- W2NiIr [Pmmm], 193Ir Mössbauer spectrum: DFT-r2SCAN Ir Mössbauer shift δ (w.r.t. Ir metal) 1.03 mm/s
- SrNi2IrGa4 [R-3m], 193Ir Mössbauer spectrum: DFT-r2SCAN Ir Mössbauer shift δ (w.r.t. Ir metal) -0.53 mm/s
- RhIr2Zn [C2/m], 193Ir Mössbauer resonance: DFT-r2SCAN Ir Mössbauer shift δ (w.r.t. Ir metal) 0.18 mm/s
- DyIr3B2 [P6/mmm], 193Ir Mössbauer spectrum: DFT-r2SCAN Ir Mössbauer shift δ (w.r.t. Ir metal) 0.03 mm/s
- Ca4IrIn [P-1], 193Ir Mössbauer resonance: DFT-r2SCAN Ir Mössbauer shift δ (w.r.t. Ir metal) 1.82 mm/s
- TiRhIrPt [Pmmm], 193Ir Mössbauer resonance: DFT-r2SCAN Ir Mössbauer shift δ (w.r.t. Ir metal) 0.64 mm/s
- Ti3MoIr2 [P4/mmm], 193Ir Mössbauer resonance: DFT-r2SCAN Ir Mössbauer shift δ (w.r.t. Ir metal) 1.22 mm/s
- Ni2Ru2Ir [P2_1/m], 193Ir Mössbauer resonance: DFT-r2SCAN Ir Mössbauer shift δ (w.r.t. Ir metal) 1.29 mm/s
- CmRhIr [Imma], 193Ir Mössbauer resonance: DFT-r2SCAN Ir Mössbauer shift δ (w.r.t. Ir metal) 1.29 mm/s
- SrIrGe2Si [I4mm], 193Ir Mössbauer resonance: DFT-r2SCAN Ir Mössbauer shift δ (w.r.t. Ir metal) 0.39 mm/s
- SrNi3Ir2 [Cmcm], 193Ir Mössbauer resonance: DFT-r2SCAN Ir Mössbauer shift δ (w.r.t. Ir metal) 1.74 mm/s
- TaIr2Cu [I4/mmm], 193Ir Mössbauer spectrum: DFT-r2SCAN Ir Mössbauer shift δ (w.r.t. Ir metal) 0.64 mm/s
- Ti2NbIr [Fm-3m], 193Ir Mössbauer resonance: DFT-r2SCAN Ir Mössbauer shift δ (w.r.t. Ir metal) 1.65 mm/s, Ir quadrupole splitting 0.00 mm/s
- CaFeIrP2 [I-4m2], 193Ir Mössbauer resonance: DFT-r2SCAN Ir Mössbauer shift δ (w.r.t. Ir metal) -0.17 mm/s
- ScMgRhIr [F-43m], 193Ir Mössbauer resonance: DFT-r2SCAN Ir Mössbauer shift δ (w.r.t. Ir metal) 0.60 mm/s, Ir quadrupole splitting 0.00 mm/s
- YMgIr2Ga2 [P-3m1], 193Ir Mössbauer spectrum: DFT-r2SCAN Ir Mössbauer shift δ (w.r.t. Ir metal) 0.39 mm/s